compound & symmetry & case & functional & isotropic part of the nitrogen-14 hyperfine tensor [MHz] & dipolar hyperfine coupling T of ¹⁴N (A∥ = A_iso + 2T) [MHz] & ¹⁴N NQCC [MHz] & asymmetry parameter η & Voronoi atomic spin population ρ [electrons] & s-projected spin magnetization within the atom's PAW sphere [electrons] \\
\hline
wurtzite aluminum nitride & P63mc & substitutional Li impurity at the Al site adjacent to a substitutional Ca impurity at the Al site, charge -2, spin 1/2, about Cs symmetry, nucleus: N with 3 Al at 1.82 to 1.83 Å and 1 Li at 1.98 Å, 3.07 Å from the atom with the most spin, mean of 2 alike & HSE06 & 2.44 & 1.41 & -0.60 & 0.41 & 0.024 & 0.001 \\